CoRh₂Ni₃Zn₆ [Immm, orthorhombic] by SOGGA → formation energy -0.3 eV per atom
BaYPd₂P₂ [P-3m1, trigonal] by DFT-r2SCAN → formation energy -1.3 eV per atom
Hf2TiS5Se [Cm] by PET-OMAD-S+D3(BJ) (machine-learned potential) → formation energy -1.6 eV per atom
Cs3KI4 [Cmmm] by PET-MAD-S 1.6 (machine-learned potential) → formation energy -1.9 eV per atom
Ti2Ta2N3 [I4/mmm] by PET-OMat-S (machine-learned potential) → formation energy -1.4 eV per atom
LuP2O4Cl [P4/mmm] by DFT-HSE06 → formation energy -1.6 eV per atom
Ga₃Al₄P₆Sb [R3m, rhombohedral] by DFT-r2SCAN → formation energy -0.6 eV per atom
Cd₂Zn₂Se₃Te [Cm, monoclinic] by DFT (LDA) (remark: doubtful: it includes the strain energy of another functional's geometry) → formation energy -0.5 eV per atom